Calculated properties

| crystal | symmetry | case | functional | E_vac − EF [eV] |
|---|---|---|---|---|
| tetragonal Hf2Co2Au(100) surface | P4/mbm | 6.9 Å film | r²SCAN | 3.7 |
| monoclinic Ca4IrZn(001) surface | C2/c | 8.2 Å film | GAM | 2.8 |